Calculated properties

[TASK] oxygen interstitial close to the amorphous HfO2/amorphous InGaZn4O7 interface, at a depth of 2.4 Å in amorphous HfO2 from interface 1, bonded to 3 Hf + 1 O for q = +2 and to 4 Hf for q = -2 (remark: one site in one model; includes a wider rearrangement of the stack; the defect moves or rebonds away from this site; not converged with the cell's size; the same calculation in HSE06 missed its lab check): transition level above valence band of amorphous InGaZn4O7 (0/-2) = 1.14 eV